Calculated properties

reaction Rh(CH2CHCHCH2)(Cp)* + O* → Rh(CH2CHCHCH2)* + cyclo[CH(O)CHCHCHCH]* on Rh(211) precovered with 7.9 O per nm², 1.78 nm² cell by rev-vdW-DF2 (remark: this method missed its lab check on clean surfaces' barriers; the surface itself rearranges; the layer rearranges into a higher form than its reference, and a lower one may exist; the clean surface's value is doubtful; only an estimate, as no saddle converged; the clean surface's cell may differ in width) -> energy of the transition state less that on the clean surface, both relative to the gas 4.15 eV
the reaction CH3CH2I* → C2H5* + I* on Ru(0001) precovered with 1.3 dmpd per nm², 1.59 nm² cell, dmpd: 2,4-dimethylpentadienyl by rev-vdW-DF2 (remark: this method missed its lab check on clean surfaces' barriers; the clean surface's cell may differ in width; further bonds break past the saddle) -> energy of the transition state less that on the clean surface, both relative to the gas 0.22 eV
the reaction MoO2I2* + B* → MoO2I* + BI* on Mo(321) precovered with 16.2 B per nm², 1.11 nm² cell by RPBE//rev-vdW-DF2 (remark: the search may have missed a lower arrangement of the layer; the clean surface's value is doubtful) -> energy of the transition state less that on the clean surface, both relative to the gas 3.40 eV
the reaction Ir(C2H4)2(Cp)* → Ir(C2H4)2* + (Cp)* on Ir(211) precovered with 7.7 CO per nm², 1.82 nm² cell by r²SCAN+rVV10//rev-vdW-DF2 (remark: the same calculation in rev-vdW-DF2 missed its lab check on clean surfaces' barriers; the barrier may be too high, as the path starts above the reactants' lowest state; the clean surface was searched harder than the layer; DFT didn't follow the whole path; it binds differently on the clean surface) -> energy of the transition state less that on the clean surface, both relative to the gas 5.56 eV
SiH3Cl(a) → SiH2Cl(a) + H(a) on Si-terminated Mo3Si(110) predosed to a coverage of 17.7 F atoms/nm², 1.35 nm² cell by RPBE//rev-vdW-DF2 (remark: the surface itself rearranges; the layer rearranges into a higher form than its reference, and a lower one may exist; it binds differently on the clean surface) -> energy of the transition state less that on the clean surface, both relative to the gas 4.46 eV
reaction Ni(CH2CHCH2)(Cp)* → Ni(Cp)* + CH2CHCH2* on Ni/Si-terminated NiSi(111) precovered with 1.9 (Cp) per nm², 1.54 nm² cell by RPBE//rev-vdW-DF2 (remark: the clean surface was searched harder than the layer; DFT didn't follow the whole path; the clean surface's cell may differ in width; it binds differently on the clean surface) -> energy of the transition state less that on the clean surface, both relative to the gas 0.07 eV
reaction Cu(P(CH3)3)(acac)* → Cu(P(CH3)3)* + acac* on Al-terminated θ-CuAl2(001) precovered with 10.9 Al per nm², 1.83 nm² cell, acac: acetylacetonate by RPBE//rev-vdW-DF2 (remark: the saddle has no imaginary mode on a rigid slab; an earlier saddle may be higher; it binds differently on the clean surface; the clean surface's cell may differ in width; the clean surface's value is doubtful) -> energy of the transition state less that on the clean surface, both relative to the gas 0.62 eV
reaction CoCp2* → Co(Cp)* + (Cp)* on Co/Si-terminated CoSi(100) precovered with 14.1 Si per nm², 1.56 nm² cell by optB88-vdW//rev-vdW-DF2 (remark: the same calculation in rev-vdW-DF2 missed its lab check on clean surfaces' barriers; the clean surface's value is doubtful; DFT didn't follow the whole path; it binds differently on the clean surface) -> energy of the transition state less that on the clean surface, both relative to the gas 0.18 eV